Calculated properties

[GGA-PBEsol] K3OI (Pm-3m), Cl substituting for I, 1 in 7: lattice constant a = 5.221 Å, mean distance from the doped site to its 12 nearest neighbours = 3.634 Å, change in volume per atom = -1.233 %
[GGA-PBEsol] Bi₂Si₃O₉ (P6₃/m, hexagonal), Rh atom occupying a Bi lattice site, substitution level 1/4: substitution energy = 4.00 eV
[r²SCAN] ordered NbMo₀.₅W₂.₅ (Immm, orthorhombic): density = 15.29 g/cm³, mean distance to the nearest neighbour = 2.753 Å, lattice constant a = 3.194 Å, lattice constant b = 4.519 Å, lattice constant c = 18.08 Å, mean distance from Mo to its 8 nearest neighbours = 2.768 Å
[PBEsol+DMFT] RhCaGeSi₂ (I4mm, tetragonal), neutral Ca-site vacancy, 25-atom supercell: largest lasting moment of a d shell in the paramagnet = 0.046 μB, largest instantaneous moment of a d shell = 1.113 μB
[PBEsol+DMFT] Cr₅B₆ (Cmmm, orthorhombic), Fe atom occupying a Cr lattice site (site 2 of 3), substitution level 1/20: largest lasting moment of a d shell in the paramagnet = 0.968 μB, largest instantaneous moment of a d shell = 1.910 μB
[r²SCAN] Ga₂CuPtCa (I4̄m2, tetragonal), (100) surface, 4.1 Å thick film: mean distance to the nearest neighbour = 2.556 Å, distance between the film's outermost nuclei = 3.332 Å, shortest distance between two atoms = 2.474 Å
[r²SCAN] GaAg₂CaS₄ (I4̄2m, tetragonal): lattice constant a = 6.864 Å, lattice constant c = 7.096 Å
[AM05] NbTa₂Ti₃Ge₄ (Amm2, orthorhombic) (remark: doubtful: it includes the strain energy of another functional's geometry): formation energy = -0.64 eV per atom
[HSE] In3GaAlSb5 (Imm2), (100) surface, 9.0 Å film: calculated smallest direct gap = 1.137 eV
[GGA-PBEsol] Ti₂FeLiO₆ (R3, rhombohedral) (remark: not the ground state): formation energy = -2.51 eV per atom
[GGA-PBEsol] hexagonal WSi₂ (P6₂22, hexagonal), Gd atom occupying a W lattice site, substitution level 1/9: lattice constant a = 4.673 Å, lattice constant c = 6.571 Å, mean distance from the doped site to its 10 nearest neighbours = 2.705 Å, change in volume per atom = 3.569 %
[r²SCAN] stannite HgCu₂SiTe₄, Au atom occupying a Hg lattice site, substitution level 1/5 (remark: doubtful: two programs disagree under PBEsol): lattice constant c = 11.83 Å
[GGA-PBEsol] MgK₂GeS₄ (C2, monoclinic), (100) surface, 7.1 Å thick film: surface energy = 0.14 J/m²
[r²SCAN] NbTaTi (I4mm, tetragonal): formation energy = 0.07 eV per atom
[r²SCAN] NiIrO₄, (001)-oriented slab, ca. 10 Å thick, in the ordered crystal's own setting, outermost O sites occupied by N: magnetic moment = 0.17 μB per atom
[r²SCAN] BaLi₂As₂ (I4/mmm, tetragonal): lattice constant a = 4.544 Å, lattice constant c = 10.68 Å
[rVV10] HBiSe2O6 (Cc), sheet, 2 layers: cleavage energy = 0.43 J/m²
[r²SCAN] V13Pd3 (Amm2), neutral Pd-on-V antisite (site 2 of 7), 32-atom cell: density of states within about 0.4 eV of the Fermi level = 0.939 states/eV per atom
[LDA] As₂O₃ (P2₁, monoclinic), ultrathin sheet, 1-layer: electron affinity = 2.63 eV
[HSE12s] Pt₃Rh (I4/mmm, tetragonal), (100) surface, 7.8 Å thick film: work function = 5.58 eV
[r2SCAN+SOC] Ti2TaMoC3 (P-1): calculated band gap = 0.00 eV
[PET-OMAD-S (machine-learned potential)] Sc₂GeTe (R3m, rhombohedral): shear modulus (Hill average) = 34.51 GPa, Young's modulus (Hill average) = 88.87 GPa, elastic constant C11 = 109.8 GPa, elastic constant C12 = 38.84 GPa, elastic constant C13 = 57.52 GPa, elastic constant C33 = 101.0 GPa
[r²SCAN] SnPd₂Ca (Pna2₁, orthorhombic), (100) surface, 3.7 Å thick film: calculated band gap = 0.00 eV
[PET-OMat-S (machine-learned potential)] U3As4 (I-43d), Hf substituting for U, 1 in 12: substitution energy = -0.07 eV